First-principles data

* InPbClI2 (space group Cmcm), sheet, 1 layer: N12-SX ionisation energy 5.77 eV
* Mg2Zn3SSe4 (space group R3m, No. 160), (11-20) surface plane, 8.0 Å thick: HSE06 hybrid DFT ionisation energy 6.57 eV
* KLiO (space group Cmce), (001) surface, 6.4 Å film: DFT (PBEsol) ionisation energy 3.73 eV
* HgZnSSe (space group P2221), (110) surface, 16.3 Å film: DFT (PBEsol) ionisation energy 5.55 eV